Computed values

With rev-vdW-DF2 with spin-orbit coupling, we obtain for a heterobilayer of antiparallel GaSe-type InS stacked on SnSe2 in the AbC AccA configuration (sites lettered from the bottom, anions in capitals, strained to a common lattice) (remark: not checked against measurements) a computed band gap of 0.68 eV.

With PBEsol ΔSCF on r2SCAN+rVV10 geometries, we obtain for an N atom (in C6H14N; bonded to 2 C, and to Ti of the surface) of the adsorbed product of the step SiH3* → SiH2* + H* (earlier: SiH3(NiPr2) dissociates at its bond to NiPr2) on clean anatase TiO2(101) (coverage 0.86 per nm²) (remark: its lab check passed, but had no case like this; the product may have lower forms) a core-level N 1s binding energy (from the vacuum level of the adsorbate-free surface, calibrated to one measured line) of 402.84 eV.

With DD-PBE0 on HSE06 geometries, we obtain for vanadium (V, which isn't a vacancy) on Ti's site in tetragonal SrTiO3 in I4/mcm (charge -1, spin 1, about C1 symmetry, nucleus: Ti with 6 O at 1.85 to 2.04 Å, 3.87 Å from the atom with the most spin) (remark: some of the distortion may be the host's own) a net spin on the atom (in its Voronoi cell) of 0.035 electrons.

With DFT-r2SCAN, we obtain for the (Sn_Ga + H_i) complex in monoclinic Ga2O3 (charge 0, on the Ga site with 6 O at 1.94 to 2.07 Å, atom: O with 2 Ga at 1.86 Å and 1 Sn at 2.03 Å, 2.0 Å from the defect) a Bader charge of O (ground state) of -1.30 e and a change in the Bader charge of O (from the perfect crystal) of 0.00 e.